{"compound": "Ba2SrTi3O9", "space_group": "Cmmm", "method": "r2SCAN meta-GGA", "maximum distance from Sr to its first-shell neighbors [Å]": 2.809}
{"compound": "BaSrTi2O6", "space_group": "Amm2", "method": "DFT (PBE)", "maximum distance from Sr to its first-shell neighbors [Å]": 3.063}